{"formula": "SrPtZnAl2", "sg": "I4mm", "xc": "DFT (PBEsol)", "bulk modulus [GPa]": 76}
{"formula": "ScTaO4", "sg": "I-4m2", "xc": "DFT-LDA", "bulk modulus [GPa]": 188}
{"formula": "YCu₄Al", "sg": "F4̄3m, no. 216", "xc": "DFT (PBEsol)", "bulk modulus [GPa]": 124}
{"formula": "CsBrF₂", "sg": "R3̄m, no. 166", "xc": "vdW-DF-cx", "bulk modulus [GPa]": 20}
{"formula": "B5P2As2Sb", "sg": "Imm2", "xc": "DFT (PBEsol)", "bulk modulus [GPa]": 141}
{"formula": "ScAl₄P₅", "sg": "I4̄, no. 82", "xc": "DFT (PBEsol)", "bulk modulus [GPa]": 81}
{"formula": "ordered PbS₀.₆Se₀.₄", "sg": "C2/m, no. 12", "xc": "PET-OMAD-S (machine-learned potential)", "bulk modulus [GPa]": 51}
{"formula": "GeSiS₂Se₂", "sg": "C2, no. 5", "xc": "DFT (PBEsol)", "bulk modulus [GPa]": 22}
{"formula": "Sn₃PbS₃Se", "sg": "Cm, no. 8", "xc": "r2SCAN meta-GGA", "bulk modulus [GPa]": 34}
{"formula": "GaAl₂BAs₄", "sg": "Amm2, no. 38", "xc": "GFN1-xTB (tight binding)", "bulk modulus [GPa]": 76}
{"formula": "HfPt₄", "sg": "I4/m, no. 87", "xc": "SevenNet-l3i5 (machine-learned potential)", "bulk modulus [GPa]": 216}
{"formula": "LaTiPt₂Ga", "sg": "I4̄m2, no. 119", "xc": "PET-MAD-S 1.6 (machine-learned potential)", "bulk modulus [GPa]": 120}
{"formula": "Li2CaSiS4", "sg": "I-42m", "xc": "DFT (PBEsol)", "bulk modulus [GPa]": 47}
{"formula": "CaCdCu4O6", "sg": "Pmm2", "xc": "r2SCAN meta-GGA", "bulk modulus [GPa]": 80}
{"formula": "CaAuSb", "sg": "P6₃mc, no. 186", "xc": "DFT-LDA", "bulk modulus [GPa]": 74}
{"formula": "Co₂ZrGe₂", "sg": "I4/mmm, no. 139", "xc": "DFT-LDA", "bulk modulus [GPa]": 188}